Compound	Symmetry	Case	Theory	Remark	Maximum zone-center phonon frequency (no LO-TO splitting) [cm^-1]
orthorhombic InAl$_{3}$P$_{3}$Sb	#38	on the lattice of GaAl3P3Sb	PET-OMat-S (machine-learned potential)	without LO-TO splitting	416
tetragonal TiIr$_{2}$Cu	#139	-	GGA-PBEsol	without LO-TO splitting	250